Computed values

- amorphous SiO2 with 4.1 OH per nm², reaction [C5H8O2]H* + RuO4 → [C5H8O2]ORuO2(OH)* at a full inhibitor layer of pivalic acid (bound by tBuCOOH + OH* → C5H9O2* + H2O; 2.8 per nm²), 1.45 nm² cell: r2SCAN+rVV10 (remark: one patch of a glass that a learned potential made; the slab has a lower form) d$_{TS}$(H–O), reacting atoms 1.14 Å, d$_{TS}$(C–O), reacting atoms 2.36 Å, d$_{TS}$(C–H), reacting atoms 1.43 Å